According to TASK, the (100) facet of orthorhombic BeCdSe2 (space group Pna21) (10.1 Å film) has an electron affinity χ of 2.81 eV. According to HSE06, the (110) surface of NaLiZnSe2 (space group C2/m) (11.4 Å film) has a theoretical direct band gap of 2.833 eV. According to BLYP, the (110) facet of monoclinic Cs2SrSn2S4 (space group C2/m) (7.9 Å film) has an ionization potential of 3.62 eV. At the PBEsol level, the (110) facet of tetragonal Ni4Si (space group I4/m) (11.5 Å film) shows a vacuum work function of 4.64 eV. According to DD-PBE0, a neutral boron vacancy (V(B)) in rhombohedral Ba2PbB6O12 (space group R-3) (42-atom cell) has a theoretical largest spacing between adjacent energy levels near the Fermi level of 4.069 eV, a theoretical HOMO-LUMO energy gap ΔE_HL of 4.069 eV, a net spin magnetic moment per cell of 1 Bohr magnetons and a maximum atom-resolved spin moment of 0.594 Bohr magnetons. According to r²SCAN, tetragonal CoPd5As (space group P4/mmm) has a density of electronic states g(E) within roughly 0.4 eV on either side of the Fermi level of 0.418 states/eV per atom and a maximum atom-resolved spin moment of 2.481 Bohr magnetons. At the HSE06 level, the (11-20) facet of rhombohedral La2CoRhO6 (space group R-3) (5.6 Å film) shows a magnetic moment of 0.20 μB per atom. At the r²SCAN level, substitutional gallium on the silicon site (Ga(Si)) in cubic V6RhSi (space group Pm-3) (1 in 4) shows an energy of substitution of 0.80 eV.